Simulation summary

## LuInCl6 (C2/m)
HSEsol results
computed E_gap: 5.14 eV

## Ag1 F6 Rb2 Tl1 (Fm-3m)
HSE06 results
computed E_gap: 1.94 eV

## K2MgCl2I2 (I4/mmm), at 1 GPa
LMBJ results
computed E_gap: 5.17 eV

## Ag1 V3 (Pm-3m), at a pressure of 7.5 GPa
r²SCAN+rVV10 results
computed E_gap: 0.00 eV

## CrTe2 (Pnnm), -1% biaxial strain in the (001) plane
PBEsol+DMFT results
remark: not the ground state
computed E_gap: 0.00 eV

## Fe4 Ga3 Zn1 (R-3m), -1.6% strain applied along the [1-100] axis
HISS results
computed E_gap: 0.00 eV

## Mg3P2 (C2/m), -0.8% biaxial strain in the (001) plane
HSE06 results
computed E_gap: 2.04 eV
expt.: unstrained Mg3P2 (Ia-3): band gap = 1.6 eV (approximate value)

## HfTaSnS6 (Cm)
rVV10 results
computed E_gap: 0.00 eV

## Hg2 Mg3 S1 Se4 (R3m), +2.4% [0001] uniaxial strain, lateral dimensions fixed
HSE06 results
computed E_gap: 0.99 eV

## N2 O2 Pt1 (R-3m), +2.4% strain applied along the [1-100] axis
HSE06+D3(BJ) results
computed E_gap: 2.99 eV

## cubic Laves phase lanthanum dialuminide (Fd-3m)
vdW-DF results
computed E_gap: 0.00 eV
expt.: band gap = 0 eV (a metal, no gap)

## Al1 In3 N5 Sc1 (Imm2), +3% (001) biaxial strain
HSE06 results
computed E_gap: 1.57 eV

## Ge1 Pd1 Ti1 (Pnma), +1% strain applied along the [001] axis
BEEF-vdW results
computed E_gap: 0.00 eV

## Cd5MgTe5S (Cm), on the lattice of Ca5MgTe5S
BEEF-vdW results
computed E_gap: 0.29 eV

## Fe3 Mn1 (P2/m)
BEEF-vdW results
computed E_gap: 0.00 eV

## Ce1 P4 Rh4 Y3 (C2)
vdW-DF2 results
computed E_gap: 0.00 eV